| Compound | Symmetry | Case | measured | Functional | Remark | Result |
|---|---|---|---|---|---|---|
| AcZnPO | P4/nmm, #129 | (100) surface plane, 6.1-Å-thick slab | - | r²SCAN | - | ionization potential 3.81 eV |
| CuRhSiS4 | Imma | Pb substituting for Rh, 1 in 4 | - | BLYP | - | theoretical widest gap near the Fermi level 0.414 eV; theoretical gap between filled and empty levels 0.000 eV |
| Ta2WGe3Si3 | C2 | (001) surface, 13.2 Å film | - | PBEsol | - | density of states within about 0.2 eV of the Fermi level 0.573 states/eV per atom |
| Ta2Se3 (tantalum selenide) | P2_1/m, #11 | - | - | MACE-MPA-0 (machine-learned potential) | - | energy of formation -0.73 eV per atom |
| intermetallic SrCaNi3 | P3m1, #156 | (11-20) surface plane, 8.0-Å-thick slab | - | LDA | doubtful: it includes the strain energy of another functional's geometry | surface energy 1.14 J/m² |
| Fe4Ga3Ge (iron gallium germanide) | P4/mmm, #123 | - | - | BEEF-vdW | - | density of states within about 0.4 eV of the Fermi level 1.020 states/eV per atom; spin polarisation near the Fermi level -39.04 %; largest spin moment on one atom 0.737 μB |
| Cs2TiF6 | Fm-3m | (110) surface, 9.5 Å film | - | HSE06 | - | surface energy 0.12 J/m² |
| Hf2Ti3N4 (hafnium titanium nitride) | P-3m1, #164 | manganese atom occupying a titanium lattice site (3-fold site), 1 of 12 replaced | - | PBEsol | - | substitution energy 1.73 eV |
| intermetallic HfTiMnRh | P4mm, #99 | (110) surface plane, 6.5-Å-thick slab | - | r²SCAN | doubtful | net moment 0.44 μB per atom |
| geikielite (MgTiO3) | - | gold atom occupying a titanium lattice site, 1 of 14 replaced | undoped MgTiO3 (R-3): band gap = 3.7 eV (298 K) | PBEsol | - | theoretical widest gap near the Fermi level 1.829 eV; theoretical gap between filled and empty levels 0.000 eV |
| hexagonal Ni3In | - | silver atom occupying a nickel lattice site, doped with 16.7% silver | - | WC | doubtful | density of states within about 0.4 eV of the Fermi level 1.032 states/eV per atom; net spin moment of the cell 0.000 μB |
| PdTe2 (palladium telluride) | P-3m1, #164 | chromium atom occupying a palladium lattice site, 1 of 9 replaced | - | HSE06 | - | density of states within about 0.4 eV of the Fermi level 0.350 states/eV per atom; spin polarisation near the Fermi level 4.75 %; net spin moment of the cell 3.278 μB; largest spin moment on one atom 3.406 μB |
| HfTiW2O8 | Cm | - | - | r²SCAN | - | energy of formation -2.63 eV per atom |
| LiLa2SbO6 | P21/c | neutral Li vacancy, 40-atom cell | - | r²SCAN | - | mean outward shift of the defect site's first shell of neighbours 0.073 Å; largest shift of a host atom 0.101 Å |
| alpha-Ga2O3 | R-3c, #167 | beryllium atom occupying a gallium lattice site, 1 of 16 replaced | - | DD-r2SCANH | - | theoretical gap between filled and empty levels 0.000 eV; net spin moment of the cell 1 μB; largest spin moment on one atom 0.238 μB |
| KHClI | Pm, #6 | - | - | r²SCAN | - | lattice constant a 4.876 Å; lattice constant b 4.657 Å; lattice constant c 6.657 Å |